HSE06 predicts that a substitutional fluorine impurity at the carbon site in 3C-SiC (F-43m, cubic) (3C polytype, charge +2, spin 1/2, about C3v symmetry, nucleus: Si with 3 C at 1.81 to 1.82 Å, with the most spin, mean of 3 alike) (remark: probably depends on the cell's size) has a spin-up minus spin-down electron count in the atom's Voronoi cell of 0.092 electrons, a s-projected spin magnetization within the atom's PAW sphere of 0.004 electrons and a PAW-sphere p spin population of the atom of 0.042 electrons.

HSE06 gives interstitial nitrogen adjacent to carbon on a lattice site in Si (charge 0, spin 1/2, about C1 symmetry, nucleus: Si with 4 Si at 2.35 to 2.37 Å, 5.09 Å from the atom with the most spin) a spin-up minus spin-down electron count in the atom's Voronoi cell of 0.019 electrons, a s-projected spin magnetization within the atom's PAW sphere of 0.004 electrons and a PAW-sphere p spin population of the atom of 0.006 electrons.

DD-PBE0 on HSE06 geometries gives C on Si's site next to a vacancy of N in β-Si3N4 (P63/m) (charge 0, spin 1/2, on the N site with 3 Si at a mean 1.73 Å, about Cs symmetry, nucleus: Si with 3 N at 1.76 to 1.79 Å, 3.34 Å from the atom with the most spin) a spin-up minus spin-down electron count in the atom's Voronoi cell of 0.013 electrons.

r2SCAN on HSE06 geometries gives interstitial B in monoclinic HfO2 (P21/c) (charge +2, spin 1/2, about C1 symmetry, nucleus: B with 3 O at 1.44 to 1.48 Å and 3 Hf at 2.60 to 2.71 Å, part of the defect and with the most spin) (remark: this charge is never the stable one) a spin-up minus spin-down electron count in the atom's Voronoi cell of 0.499 electrons.

HSE06 gives Cu on Si's site in alpha-quartz SiO2 (P3221) (charge 0, spin 3/2, about C2 symmetry, nucleus: Cu with 4 O at 1.78 to 1.79 Å, part of the defect and with the most spin) a spin-up minus spin-down electron count in the atom's Voronoi cell of 1.168 electrons, a s-projected spin magnetization within the atom's PAW sphere of -0.018 electrons, a PAW-sphere p spin population of the atom of 0.036 electrons and a d-orbital spin population in the atom's PAW sphere of 1.127 electrons.

PBEsol on HSE06 geometries gives interstitial hydrogen adjacent to a substitutional carbon impurity at the oxygen site in β-Ga2O3 (C2/m, monoclinic) (charge 0, spin 1/2, on the O site with 3 Ga at a mean 1.91 Å, about Cs symmetry, nucleus: Ga with 4 O at 1.83 to 1.87 Å, 3.51 Å from the atom with the most spin, mean of 2 alike) (remark: this charge is never the stable one) a spin-up minus spin-down electron count in the atom's Voronoi cell of 0.000 electrons.

PBEsol on HSE06 geometries predicts that a vacant hafnium site in HfSiO4 (I41/amd, tetragonal) (charge -1, spin 1/2, about C1 symmetry, nucleus: Hf with 8 O at 2.10 to 2.26 Å, 4.55 Å from the atom with the most spin) (remark: this charge is never the stable one) has a spin-up minus spin-down electron count in the atom's Voronoi cell of -0.001 electrons.

r2SCAN on HSE06 geometries gives a vacant aluminum site adjacent to a substitutional carbon impurity at the aluminum site in α-Al2O3 (R-3c, rhombohedral) (charge +2, spin 2, about C1 symmetry, nucleus: C with 3 O at 1.28 to 1.29 Å, part of the defect, 6.49 Å from the atom with the most spin) (remark: the ground state is unsure) a spin-up minus spin-down electron count in the atom's Voronoi cell of -0.001 electrons.

HSE06 predicts that a substitutional manganese impurity at the zinc site in ZnO (charge +1, spin 2, about Cs symmetry, nucleus: Mn with 4 O at 1.88 to 1.94 Å, part of the defect and with the most spin) has a spin-up minus spin-down electron count in the atom's Voronoi cell of 3.737 electrons, a s-projected spin magnetization within the atom's PAW sphere of 0.020 electrons, a PAW-sphere p spin population of the atom of 0.048 electrons and a d-orbital spin population in the atom's PAW sphere of 3.614 electrons.

r2SCAN on HSE06 geometries predicts that a vacant oxygen site in sinoite (Si2N2O) (charge -1, spin 1/2, about C1 symmetry, nucleus: Si with 1 O at 1.63 Å and 3 N at 1.72 to 1.74 Å, 4.85 Å from the atom with the most spin) has a spin-up minus spin-down electron count in the atom's Voronoi cell of 0.011 electrons.